Simulation summary

compound; symmetry; system; method; remark; N(E) within ~0.4 eV of E_F [states/eV per atom]
LaB2C; R-3m; -; TM; -; 0.305
TiZrCN; P4mm, no. 99; -; GGA-PBEsol; -; 0.262
LuRhSn; P31m, no. 157; Rh(Sn)[0], 27 atoms/cell; GGA-PBEsol; -; 0.572
Hf2Ni; I4/mcm, no. 140; -; r2SCAN+rVV10+SOC; doubtful: the average over energy may be far from the value at the Fermi level itself, and can even change the other way; 1.025
Cs2WClBr5; I4mm; Rb substituting for Cs, 1 in 8; GGA-PBEsol; -; 0.810
ScHf2Al9; P4/mmm, no. 123; Va(Al)[0] (site 4 of 4), 24 atoms/cell; r2SCAN+SOC; -; 0.340
Ni6AuCu2Sn3; I4/mmm; neutral Ni vacancy (8-fold site), 24-atom cell; r2SCAN+rVV10; -; 0.551
WAl5; P6_322, no. 182; -; r²SCAN; -; 0.175